Computed values

| compound | symmetry | case | method | result |
|---|---|---|---|---|
| Pt2Si3 | P6_3/mmc | Pb_{Pt} center, 6.25% Pb doping | DFT-LDA | mean density of states in a window of roughly ±0.4 eV centred on EF 0.285 states/eV per atom |
| La3PdGa3Ge2 | P-62m | Bi_{Ge} center, 25% Bi doping | GGA-PBEsol | mean density of states in a window of roughly ±0.4 eV centred on EF 0.469 states/eV per atom |
| Ga2Al4N5P | P3m1 | neutral N interstitial, 36-atom cell | GGA-PBEsol | mean density of states in a window of roughly ±0.4 eV centred on EF 0.082 states/eV per atom |
| Zr7As4 | P-1 | neutral As vacancy (site 3 of 4), 44-atom cell | r²SCAN | mean density of states in a window of roughly ±0.4 eV centred on EF 0.678 states/eV per atom |
| Nb4AlC3 MAX phase | - | Si_{C} center (site 1 of 2), 16.7% Si doping | GGA-PBEsol | mean density of states in a window of roughly ±0.4 eV centred on EF 0.468 states/eV per atom |
| CoCu7 | P2/m | Ni_{Cu} center (site 4 of 5), site fraction 1/28 | r²SCAN | mean density of states in a window of roughly ±0.4 eV centred on EF 0.426 states/eV per atom; spin polarisation in the vicinity of the Fermi level -32.25 %; total spin magnetic moment of the cell 7.509 μB; maximum spin magnetic moment on a single atom 1.881 μB |
| La4PdPt3Si4 | C2 | - | r²SCAN | mean density of states in a window of roughly ±0.4 eV centred on EF 0.605 states/eV per atom; ΔE_mix vs. I41md LaPdSi and I41md LaPtSi -1.825 meV/atom |
| Ti3AgS6 | P-31c | neutral Ti interstitial, 40-atom cell | HISS | mean density of states in a window of roughly ±0.4 eV centred on EF 0.386 states/eV per atom |